Calculated properties

r2SCAN run on sellaite (magnesium fluoride), Bi substituting for Mg finished: Bader charge of the Bi atom in charge state +2 = 2.58 e, Bader charge of the Bi atom in charge state +1 = 2.29 e, Bader charge of the Bi atom in charge state 0 = 1.62 e, Bader charge of the Bi atom in charge state -1 = 0.90 e, Bader charge of the Bi atom in charge state -2 = 0.18 e, Bader charge of the Bi atom in charge state -3 = -0.55 e
r2SCAN+rVV10 run on 2H-molybdenum ditelluride (P63/mmc, No. 194), Bi substituting for Mo finished: Bader charge of the Bi atom in charge state -2 = 0.69 e